Simulation summary

compound  space group  theory  cell volume per atom [A^3/atom]
Ba2O6TiZr  Fm-3m, cubic  GGA-PBEsol  14
Nb2CN  P3m1  GGA-PBE  14
As2PdPtSr  P4/nmm, tetragonal  PET-OMat-S (machine-learned potential)  20
zinc tin trioxide  C2/m, monoclinic  rigid-ion Morse (force field)  12